## orthorhombic Mg1 S4 Si1 Zn1 in Imma
AM05 results
remark: doubtful: it includes the strain energy of another functional's geometry
mixing energy relative to Mg2SiS4 and Zn2SiS4 in the Fd-3m structure: 4.596 meV per atom

## rhombohedral Mg1 S8 Si2 Zn3 in R-3m
AM05 results
remark: doubtful: it includes the strain energy of another functional's geometry
mixing energy relative to Mg2SiS4 and Zn2SiS4 in the Fd-3m structure: 3.245 meV per atom

## rhombohedral Mg3 S8 Si2 Zn1 in R-3m
HSE06 results
remark: doubtful: it includes the strain energy of another functional's geometry
mixing energy relative to Mg2SiS4 and Zn2SiS4 in the Fd-3m structure: 1.534 meV per atom